First-principles data

According to r2SCAN + T-matrix and Boltzmann transport, W_In in ZB AsIn (charge +1, 2 unpaired electrons, no free-carrier scattering, 1e20 defects/cm³) (remark: this method missed its lab check on dopants that give free carriers; the defect's scattering is probably a little low; leaves out scattering by the defect's spin or reorientation; the host's gap nearly or wholly closes in this functional) has a κL at 200 K of 26.4 W/m-K, a κL at 400 K of 13.5 W/m-K and a κL at 600 K of 8.64 W/m-K.
At the r2SCAN with half a core hole level, an O atom (of a hydroxyl; neighbours Zn at 1.99 Å (which has 4 O), Zn at 2.00 Å (4 O), Zn at 2.08 Å (4 O); H at 0.977 Å; 0.98 Å from the defect) at interstitial H (charge +1; as a hydroxyl; nearest metals Zn at 2.5 Å, Zn at 2.5 Å, Zn at 2.5 Å, Zn at 2.6 Å and Zn at 2.7 Å) in a-InZnO (In:Zn = 1:5) (1 eV broadening, energy scale calibrated to ZnO's measured peak) (remark: such values missed their lab check; a learned potential made the glass) shows an oxygen K-edge photoabsorption onset (defined by σ reaching 0.25 Mb) of 534.06 eV, a normalized first moment of the O K-edge XAS spectrum over 528–548 eV of 540.27 eV, an energy position of peak 1 of 3 in the O K-edge X-ray absorption near-edge structure of 536.7 eV, an energy of the 2nd of 3 maxima in the oxygen K-edge X-ray absorption spectrum of 540.3 eV and an O K-edge absorption peak energy (3rd of 3 peaks) of 543.7 eV.
At the LAK on r2SCAN geometries level, an O atom (bonded to 1 In and 2 Ga; 3.02 Å from the defect) at an O vacancy (charge 0; the missing O was bonded to 2 Ga and 1 Zn; nearest metals Ga at 1.5 Å, Ga at 1.7 Å, Zn at 2.0 Å, Zn at 3.5 Å and Ga at 3.6 Å) in amorphous In-Ga-Zn-O (In:Ga:Zn = 1:1:2) (remark: such values missed their lab check; a learned potential made the glass) shows a ¹⁷O quadrupolar coupling constant C_Q of 4.78 MHz.
At the LAK on r2SCAN geometries level, a Ga atom (bonded to 4 O; to 5 O without the defect; 2.05 Å from the defect) at an O vacancy (charge 0; the missing O was bonded to 3 Ga; nearest metals Ga at 1.6 Å, Ga at 1.8 Å, Ga at 2.1 Å, Ga at 3.1 Å and Ga at 3.3 Å) in glassy Ga2O3 (remark: such values missed their lab check; a learned potential made the glass) shows a C_Q(⁷¹Ga) of 20.3 MHz.
According to DFT (r2SCAN), a Zn atom (bonded to 4 O; 3.92 Å from the defect) at an O vacancy (charge 0; the missing O was bonded to 4 Zn; nearest metals Zn at 1.6 Å, Zn at 1.8 Å, Zn at 1.9 Å, Zn at 2.1 Å and Zn at 3.5 Å) in a-InZnO (In:Zn = 1:3) (remark: such values missed their lab check; a learned potential made the glass) has a ⁶⁷Zn quadrupole coupling C_Q (eQV_zz/h) of 25.8 MHz and an asymmetry ηQ of the quadrupole coupling tensor of 0.53.
At the HSE06 on r2SCAN geometries level, an O atom (bonded to 2 In and 1 Ga; 2.98 Å from the defect) at an O vacancy (charge 0; the missing O was bonded to 1 In, 1 Ga and 1 Zn; nearest metals Zn at 1.5 Å, Ga at 1.7 Å, In at 2.5 Å, In at 3.1 Å and Ga at 3.4 Å) in amorphous In-Ga-Zn-O (In:Ga:Zn = 3:2:1) (remark: such values missed their lab check; a learned potential made the glass) shows a ¹⁷O quadrupolar coupling constant C_Q of 5.03 MHz.
According to r2SCAN+rVV10//rev-vdW-DF2, the elementary step cyclo[CCH(O)CH2CH2CCHCH2CH2]* + O* -> cyclo[CCH(O)CH2CH2CCHCHCH2]* + OH* on the Rh(100) surface (remark: the same calculation in rev-vdW-DF2 missed its lab check; a lower path, on which other bonds change too, may exist) has a barrier height from the separately adsorbed reactants of 1.55 eV.
At the r2SCAN on HSE06 geometries level, a nearest-neighbor Hf_La–V_O pair in A-type La2O3 (charge 0, spin 1/2, on the O site with 4 La at a mean 2.39 Å, about Cs symmetry, nucleus: La with 7 O at 2.36 to 2.69 Å, 3.9 Å from the atom with the most spin, mean of 2 alike) (remark: this charge is never the stable one) shows a Voronoi spin population of the atom of 0.006 electrons.
At the HISS level, an O vacancy with added F near the interface of SiO2 on the polar faces of GaN (1.2 Å into the amorphous SiO2 from interface 1, the Ga face, (0001), of GaN against SiO2) (remark: one site in one model; includes a wider rearrangement of the stack; the same calculation in HSE06 missed its lab check) shows an ε(+1/-1) − E_VBM, GaN of 3.53 eV.
At the transition-state theory on HSE06-D3(BJ)//r2SCAN+rVV10 level, the reaction H* + H* → H2(g) (recombinative desorption) at two bonded surface atoms (Ga-H and Sb-H) on GaAs (110) surface, otherwise clean (1.35 nm² cell) (remark: r2SCAN+rVV10 missed its lab check on barriers) shows a log₁₀ of the first-order rate constant for barrier crossing at 400 °C, in s⁻¹ of 4.9, a log₁₀ of the first-order rate constant for barrier crossing at 550 °C, in s⁻¹ of 6.4 and a log₁₀ of the first-order rate constant for barrier crossing at 700 °C, in s⁻¹ of 7.4.
According to PBEsol on HSE06 geometries, a nearest-neighbor S_N–V_Al pair in wurtzite AlN (charge 0, spin 1, about Cs symmetry, nucleus: N with 4 Al at 1.89 to 1.90 Å, 2.9 Å from the atom with the most spin, mean of 2 alike, the higher in isotropic coupling's size of 2 such) has a ¹⁴N Fermi contact hyperfine constant of 1.42 MHz, a ¹⁴N dipolar HFCC A_dip (A∥ = A_iso + 2A_dip) of 1.31 MHz, a quadrupolar coupling constant CQ for nitrogen-14 of 0.16 MHz and a Voronoi spin population of the atom of 0.048 electrons.
At the r2SCAN ΔSCF on r2SCAN+rVV10 geometries level, a C atom (bonded to 3 H and N; C-N 1.44 Å) of intact adsorbed SiH(NMe2)3 on TiSi2(001) (Strukturbericht C54, clean surface) (coverage 0.64 per nm²) (remark: its lab check passed, but had no case like this; the thin slab distorts; the surface is metastable, as it has a lower form) shows a C 1s core-level binding energy (CLBE, Fermi-level reference, aligned to one measured peak) of 286.34 eV.
According to hybrid DFT (HSE06), Li on Zn's site next to Mg on Zn's site in InGaZnO4 (space group P2/m) (Ga and Zn ordered in rows, charge +1, spin 1, about Cs symmetry, nucleus: O with 1 Ga at 1.92 Å, 1 Li at 1.99 Å and 1 Zn at 2.04 Å, with the most spin, mean of 2 alike) has a p-orbital spin population in the atom's PAW sphere of 0.680 electrons.
At the DD-PBE0 on HSE06 geometries level, a nearest-neighbor Y_Al–O_i pair in sapphire (Al2O3) (charge +2, spin 1, about C1 symmetry, nucleus: O with 3 Al at 1.90 to 2.17 Å, 1 O at 2.08 Å and 1 Y at 2.35 Å, 4.87 Å from the atom with the most spin) shows an a_iso(¹⁷O) of -28.7 MHz, an anisotropic ¹⁷O hyperfine coupling constant b (A∥ = a + 2b) of -50.3 MHz, a nuclear quadrupole coupling constant of ¹⁷O of -9.64 MHz and a Voronoi spin population of the atom of 0.615 electrons.
According to HSE06 on r2SCAN geometries, a Ga atom (bonded to 4 O; 3.41 Å from the defect) at an O vacancy (charge +2; the missing O was bonded to 1 In, 2 Ga and 1 Zn; nearest metals In at 2.1 Å, Zn at 2.3 Å, Ga at 2.4 Å, Ga at 2.4 Å and In at 2.8 Å) in amorphous In-Ga-Zn-O (In:Ga:Zn = 1:3:2) (remark: such values missed their lab check; a learned potential made the glass) has a C_Q(⁷¹Ga) of -15.4 MHz.
According to RPBE//r2SCAN+rVV10, the etch step (*Ge)GeF3 + HF(g) + HF(g) → *GeH + GeF4(g) + HF(g) (HF breaking the last Ge-Ge back bond, with a second HF as the proton's relay; once the site has reacted with 2 HF) on Ge(111) with a monolayer of H (one on each outermost Ge atom) (1.25 nm² cell) (remark: not checked against measurements; a better way to the gas may need less; may include the relief of strain in an etched pit; other bonds change too; the product probably lies well above its usual form) has a total desorption energy of the two gaseous products of -0.28 eV.
According to optB88-vdW//rev-vdW-DF2, chd adsorbed on Ru(0001) precovered with 1.3 hfac per nm² (1.59 nm² cell, chd: 1,3-cyclohexadiene, hfac: hexafluoroacetylacetonate) (remark: the same calculation in rev-vdW-DF2 missed its lab check on clean surfaces) has an adsorption energy (negative values indicate binding) of -2.62 eV.
According to transition-state theory on rev-vdW-DF2//r2SCAN+rVV10, the reaction SiH2Cl* + H* → SiH2* + HCl(g) (elimination from an adsorbed fragment; the group's Cl leaves with the other site's H, and its Si atom bonds to that site) at an atom of a step's edge and a top atom bonded to it (Si-SiH2Cl and C-H) on otherwise H-terminated 4H-SiC(000-1) with bilayer steps (2.62 nm² cell) (remark: not checked against measurements; the products lie above the transition state) has a log₁₀ of the first-order rate constant for barrier crossing at 1100 °C, in s⁻¹ of 3.0, a log₁₀ of the first-order rate constant for barrier crossing at 1350 °C, in s⁻¹ of 4.5 and a log₁₀ of the first-order rate constant for barrier crossing at 1600 °C, in s⁻¹ of 5.6.
At the hybrid DFT (HSE06) level, a nearest-neighbor B_Si–N_O pair in alpha-quartz O2Si (space group P3221, No. 154) (in its lowest form at each charge) (remark: the spin is unsure; the supercell may bias an open shell's anisotropy; not checked against measurements) shows a formation energy relative to the unstrained crystal at -1.5% hydrostatic volume strain, defect charge 0 of -25 meV, a formation energy relative to the unstrained crystal at +1.5% hydrostatic volume strain, defect charge 0 of 25 meV, a strain-induced shift in formation energy under -2% in-plane biaxial strain on (001), charge state q = 0 of -56 meV, a strain-induced shift in formation energy under +2% in-plane biaxial strain on (001), charge state q = 0 of 56 meV, a ΔE_form (-1% strain, uniaxial stress ∥ [100], q = 0, most stable orientation) of -29 meV and a ΔE_form (+1% strain, uniaxial stress ∥ [100], q = 0, most stable orientation) of 4 meV.
At the RPBE//rev-vdW-DF2 level, the reaction Cu(hfac)(cod)(g) + 2 Al(CH3CH(CH2)CH3)3(g) → CuAl2(s) + cod(g) + 3/5 CF2CCHCCF(g) + 11/10 CH3CH(CH3)CH3(g) + 49/10 CH3C(CH2)CH3(g) + 2 CO(g) + 21/5 HF(g) (cod: 1,5-cyclooctadiene, hfac: hexafluoroacetylacetonate) (remark: this method missed its lab check, putting depositions too far uphill) shows a ΔE_elec of reaction of 2.63 eV, a free energy of reaction, ΔGr, at 200 °C and a partial pressure of 1 bar for each gas of -6.27 eV, a free energy of reaction, ΔGr, at 300 °C and a partial pressure of 1 bar for each gas of -7.98 eV and a free energy of reaction, ΔGr, at 400 °C and a partial pressure of 1 bar for each gas of -9.68 eV.
At the DFT (r2SCAN) level, Be on Ru's site in amorphous Ru80P20 (mean over sites) (remark: not checked against measurements; a learned potential made the glass; some hops end in hardly any well; sites were chosen for an easy hop of the host's atom) shows a vacancy-mediated migration barrier into an adjacent Ru vacancy of 0.46 eV.
At the PBE0-D3(BJ)//ωB97X-D3(BJ) level, the gas-phase protolysis Pt(CH3)2(cod) + HN(CH3)2 → Pt(N(CH3)2)(CH3)(cod) + CH4 (cod: 1,5-cyclooctadiene) (remark: the same calculation in ωB97M-V missed its lab check on activation energies) shows a ΔH‡ (298 K, singlet path, vs. separated reactants) of 142.8 kJ/mol.
According to HSE06 + one-dimensional multiphonon theory, a nearest-neighbor Fe_Ga–N_i pair in wurtzite GaN (space group P63mc, No. 186) (net spin 3 μB at charge +1 and 4 μB at charge 0, in a metastable form at charge +1) (remark: may be a broken-symmetry spin state; other routes probably dominate; such values missed their lab check badly, and real capture can be far faster) has a direct NMP electron capture cross section, 300 K, charge state +1 of 2.9e-22 cm², a direct NMP electron capture cross section, 150 K, charge state +1 of 2.1e-22 cm², a direct NMP electron capture cross section, 450 K, charge state +1 of 6.3e-22 cm², an electron capture coefficient Cn at room temperature by direct multiphonon capture, initial charge state +1 of 7.5e-15 cm³/s and an Ea of the electron capture cross section around 300 K, defect initially in charge state +1 of 0.04 eV.
According to DFT (r2SCAN), Si_i in CuAu-ordered Ga0.5Al0.5As (space group P-4m2, No. 115) (an ordered alloy) has a net atomic charge of Si from Bader analysis, defect charge state -1 of -0.54 e and a net atomic charge of Si from Bader analysis, defect charge state -2 of -0.91 e.